DFT results

Compound	Space group	Case	Method	Remark	Result
tetragonal TaNbRu2 intermetallic	P4/mmm, No. 123	biaxially strained by -0.8% in the (001) plane	optB88-vdW	doubtful	energy relative to the unstrained cell 1.922 meV/atom
tetragonal Hf4ZrN5 (hafnium zirconium nitride)	I4/m, No. 87	biaxially strained by +1.6% in the (001) plane	r²SCAN	doubtful	energy relative to the unstrained cell 11.51 meV/atom
luzonite-type In3GaAs4	P-43m	-1.5% biaxial strain in the (001) plane	PBE+D3	-	volume 27 Å³ per atom
monoclinic GaAl2BP4	Pm, No. 6	biaxially strained by +1% in the (001) plane	GGA-PBE	-	energy relative to the unstrained cell 1.673 meV/atom; mean in-plane stress, positive in tension 1.493 GPa
YSc2GaN4	I4/mmm	-	HSE	-	calculated smallest direct gap 1.584 eV
monoclinic Na5InSe2S2	P21, No. 4	-1% [001] uniaxial strain	PET-MAD-S 1.6 (machine-learned potential)	-	energy relative to the unstrained cell 0.168 meV/atom; uniaxial stress, positive in tension -0.208 GPa
monoclinic Hg4SSeTe2	Pm, No. 6	-	B3PW91	doubtful: the k-mesh, or the interpolation on it, may be too coarse	calculated smallest direct gap 0.527 eV
trigonal LiMo3S6 (lithium molybdenum sulfide)	P-3m1, No. 164	-	vdW-DF-C09	-	energy of formation -1.1 eV per atom
tetragonal MgCu2Se2 (magnesium copper selenide)	P-4m2, No. 115	+1% [100] uniaxial strain	GGA-PBE	-	volume 20 Å³ per atom
HfZrTi2Si4	Pm	+0.75% biaxial strain in the (010) plane	GGA-PBEsol	-	density of states within about 0.2 eV of the Fermi level 0.297 states/eV per atom; energy relative to the unstrained cell 1.439 meV/atom; mean in-plane stress, positive in tension 2.091 GPa
monoclinic SnGeSi5C5	Cm, No. 8	-	optB86b-vdW	-	calculated band gap 0.0 eV
hexagonal WMoS4 (tungsten molybdenum sulfide)	P-6m2, No. 187	P = 1.5 GPa	LDA	without LO-TO splitting	top optical phonon 476 cm⁻¹
orthorhombic Li3SnC2 (lithium tin carbide)	Imm2, No. 44	-	HSE06@PBE	-	calculated band gap 0.8 eV
rhombohedral ScBi2AlO6 (scandium bismuth aluminum oxide)	R3, No. 146	biaxially strained by +2% in the (0001) plane	SCAN	-	volume 13 Å³ per atom
Al3NO3	R-3m	+2% uniaxial strain along [0001]	PET-OMat-S+D3(BJ) (machine-learned potential)	-	energy relative to the unstrained cell 4.971 meV/atom; uniaxial stress, positive in tension 8.640 GPa
rhombohedral Y2InGaO6 (yttrium indium gallium oxide)	R3, No. 146	-	GGA-PBEsol	-	volume 13 Å³ per atom